DFT results

DFT-HSE06 gives a sheet of MoO2 (+1% biaxial strain in its plane) a calculated direct gap E_g,dir of 2.604 eV.